| Compound | Space group | System | Method | Remark | Initial-state O 1s core-level binding energy shift relative to the pristine crystal for an atom 1.8 Å from the defect center [eV] | Initial-state O 1s core-level binding energy shift relative to the pristine crystal for an atom 2.0 Å from the defect center [eV] | Initial-state O 1s core-level binding energy shift relative to the pristine crystal for an atom 2.2 Å from the defect center [eV] | Initial-state O 1s core-level binding energy shift relative to the pristine crystal for an atom 2.4 Å from the defect center [eV] | Initial-state O 1s core-level binding energy shift relative to the pristine crystal for an atom 2.5 Å from the defect center [eV] | Initial-state O 1s core-level binding energy shift relative to the pristine crystal for an atom 3.1 Å from the defect center [eV] |
|---|---|---|---|---|---|---|---|---|---|---|
| monoclinic ZrO2 | P21/c | Al on Zr's site next to a vacancy of O, charge +1, on the O site with 3 Zr at 2.05 to 2.16 Å | DFT (r2SCAN) | such values missed their lab check | 0.19 | -0.03 | 0.01 | -0.19 | -0.06 | 0.18 |